First-principles data

tetragonal ZnMg2N2 in I4/mmm, #139, (0 0 1) surface, Mg termination above N; r2SCAN meta-GGA; surface energy per unit area: 1.2 J m⁻²
Ca4P2O in I4/mmm, (103) surface, ending in half a plane of Ca over P; r2SCAN meta-GGA; surface energy per unit area: 0.9 J m⁻²
alpha-Y2Si2O7 in P-1, #2, (0 1 0) surface, O (out of 3 O) termination above O, 2 O (out of 3 O) and Si; r2SCAN meta-GGA; surface energy per unit area: 0.9 J m⁻²
Ca2Cu2Al3 in C2/m, (20-1) surface, ending in half a plane of Ca over Al; r2SCAN meta-GGA; surface energy per unit area: 1.0 J m⁻²